Computed values

compound & symmetry & theory & result \\
\hline
GaPd9Sb2 & P4/mmm, No. 123 & r²SCAN & electrons per atom (filled shells, Pd 4d) 9.3; band centre from the Fermi level (filled shells, Pd 4d) -3.11 eV; electrons per atom (filled shells, Ga 4s) 1.3; band centre from the Fermi level (filled shells, Ga 4s) -6.64 eV; electrons per atom (filled shells, Ga 4p) 1.9; band centre from the Fermi level (filled shells, Ga 4p) -4.14 eV \\
NbCs3F6 & P-1, No. 2 & r²SCAN & electrons per atom (filled shells, Cs 5p) 5.9; band centre from the valence band top (filled shells, Cs 5p) -10.23 eV; electrons per atom (filled shells, Nb 4d) 3.0; band centre from the valence band top (filled shells, Nb 4d) -3.25 eV; electrons per atom (filled shells, F 2p) 5.7; band centre from the valence band top (filled shells, F 2p) -6.51 eV \\